Computed values

When Pt in contact with AlGaSb$_{2}$(001) is calculated with r²SCAN with HSE06 band edges (remark: this method failed a lab check: a barrier's change between two contacts on one III–V crystal; this method failed a lab check: a barrier's change between two nitrides or other such compounds on Si or Ge), the φ$_{Bp}$ is 0.23 eV.

We ran HSE06+SOC on p-type carriers in Sn$_{2}$Sb$_{2}$Te$_{5}$ (No. 164) and found that its peak thermoelectric power factor per relaxation time at 600 K is 56 ×10¹⁰ W/(m K² s) and its peak thermoelectric power factor per relaxation time at 900 K is 81 ×10¹⁰ W/(m K² s).

We ran r²SCAN+rVV10 on Np$_{2}$OF$_{8}$ (No. 71) and found that its mean atoms-in-molecules (AIM) basin volume for Np is 15.0 Å³, its mean atoms-in-molecules (AIM) basin volume for O is 15.7 Å³ and its mean atoms-in-molecules (AIM) basin volume for F is 15.3 Å³.

When p-type carriers in PtK$_{2}$Te$_{2}$ (No. 71) is calculated with HSE06+SOC, the thermoelectric power (TEP) at 300 K with doping of 1e+18 per cubic centimetre is 543 μV K⁻¹, the thermoelectric power (TEP) at 300 K with doping of 1e+19 per cubic centimetre is 347 μV K⁻¹, the thermoelectric power (TEP) at 300 K with doping of 1e+20 per cubic centimetre is 167 μV K⁻¹ and the thermoelectric power (TEP) at 300 K with doping of 1e+21 per cubic centimetre is 42 μV K⁻¹.

We ran r²SCAN on B1 Br2 K1 O3 Zn2 (R32) (evaluated at temperature T = 300 K) and found that its percentage contribution of four-phonon processes to the scattering of heat-carrying phonons is 20 and its coherences' conductivity κ$_{C}$ as a percentage of total lattice thermal conductivity is 11.

When UCs$_{2}$O$_{2}$Br$_{4}$ (No. 14) (evaluated at temperature T = 300 K) is calculated with r²SCAN+rVV10, the phonon thermal conductivity in the a direction inside one 100 nm grain is 0.24 W/m·K.

When FeB-type TiB(001)/orthorhombic NiSi(111) is calculated with r²SCAN+rVV10 (remark: the work of separation and contact potential missed their lab checks), the Φ(TiB) − Φ(NiSi) is -1.13 eV.

When V on Mg's site in BaMg(CO3)2 (R-3c) (in the growth that favours it most) is calculated with r²SCAN with HSE06 band edges, the energy of formation for net charge +3 with the electron chemical potential at the VBM is -4.17 eV, the energy of formation for net charge +2 with the electron chemical potential at the VBM is -3.93 eV, the energy of formation for net charge +1 with the electron chemical potential at the VBM is -2.44 eV, the energy of formation for net charge 0 with the electron chemical potential at the VBM is 0.89 eV, the energy of formation for net charge -1 with the electron chemical potential at the VBM is 6.47 eV and the energy of formation for net charge -2 with the electron chemical potential at the VBM is 12.36 eV.

When the 197Au Mössbauer spectrum of Au$_{2}$Cu$_{3}$ (No. 12) is calculated with r²SCAN, the quadrupolar splitting for Au is -0.36 mm/s, the main component V$_{zz}$ of the EFG tensor at Au is -3.28 ×10²¹ V/m² and the Au-site field-gradient asymmetry parameter is 0.37.

We ran r²SCAN with HSE06 band edges on a $\mathrm{Hf_{Y}}$ center in rhombohedral YOF (in the growth regime where the defect forms most readily) and found that its defect formation energy E^f for a mid-gap Fermi level is -0.80 eV.

When MoFeCl$_{6}$ (No. 163) is calculated with r²SCAN+SOC, the orbital contribution to the Fe magnetic moment with spins oriented along the c axis is 0.041 μ_B.

We ran r²SCAN+rVV10 on Bi$_{2}$Sn$_{3}$AuCa$_{3}$ (No. 189) and found that its main component V$_{zz}$ of the EFG tensor at Au is -6.16 ×10²¹ V/m² and its Au-site field-gradient asymmetry parameter is 0.00.

When I41md NbP(001) on P-3m1 Nd2O2Se(0001) is calculated with r²SCAN+rVV10 (remark: this method failed a lab check: work of separation), the separation work is 0.90 J/m2.

When In$_{4}$AuSr$_{5}$ (No. 123) is calculated with r²SCAN, the main component V$_{zz}$ of the EFG tensor at Au is -4.80 ×10²¹ V/m², the Au-site field-gradient asymmetry parameter is 0.00, the Au quadrupolar coupling constant C$_{Q}$ (absolute value) is 63.5 MHz and the highest zero-field quadrupole resonance frequency of the Au nuclei is 31.8 MHz.

When Pt$_{2}$La$_{3}$Ge$_{3}$ (No. 63) is calculated with r²SCAN, the main component V$_{zz}$ of the EFG tensor at Pt is 44.1 ×10²¹ V/m² and the Pt-site field-gradient asymmetry parameter is 0.00.

When Ga$_{2}$AuCuCa (No. 119) is calculated with r²SCAN, the main component V$_{zz}$ of the EFG tensor at Au is 1.92 ×10²¹ V/m², the Au-site field-gradient asymmetry parameter is 0.00, the Au quadrupolar coupling constant C$_{Q}$ (absolute value) is 25.4 MHz and the highest zero-field quadrupole resonance frequency of the Au nuclei is 12.7 MHz.